Calculated properties

| Formula | Space group | System | Functional | Remark | a_iso(⁴⁵Sc) [MHz] | ⁴⁵Sc dipolar hyperfine coupling constant T (A∥ = a_iso + 2T) [MHz] |
|---|---|---|---|---|---|---|
| AlN | - | defect pair of Sc replacing Al and a N-site vacancy, charge -2, spin 1/2, about C1 symmetry, nucleus: Sc with 3 N at 2.13 to 2.18 Å, part of the defect and with the most spin | DD-PBE0 on HSE06 geometries | transition-metal guests' couplings missed their lab check; the orbital term is left out, and may be large | 29.8 | 29.6 |
| monoclinic HfO₂ | P2₁/c, no. 14 | defect pair of F replacing O and Sc replacing Hf, charge -1, spin 1/2, on the O site with 3 Hf at a mean 2.08 Å, about C1 symmetry, nucleus: Sc with 6 O at 2.05 to 2.31 Å and 1 F at 2.19 Å, part of the defect, 4.21 Å from the atom with the most spin | PBEsol on HSE06 geometries | transition-metal guests' couplings missed their lab check | -0.44 | -0.18 |
| GaN | - | defect pair of Mn replacing Ga and Sc replacing Ga, charge -1, spin 5/2, about Cs symmetry, nucleus: Sc with 4 N at 2.02 to 2.07 Å, part of the defect, 3.2 Å from the atom with the most spin | r2SCAN on HSE06 geometries | transition-metal guests' couplings missed their lab check | 0.27 | 0.46 |
| monoclinic ZrO₂ | - | defect pair of Sc replacing Zr and Ti replacing Zr, charge 0, spin 1/2, about C1 symmetry, nucleus: Sc with 7 O at 2.12 to 2.34 Å, part of the defect, 2.19 Å from the atom with the most spin | HSE06 hybrid DFT | transition-metal guests' couplings missed their lab check; a lower, rearranged state exists | -12.3 | 0.64 |